- MoSBr in F-43m, temperature: 900, bands: hse06, carriers: electrons, doping: 19: perturbation theory (r2SCAN) ε∞ (AMSET input) 7.5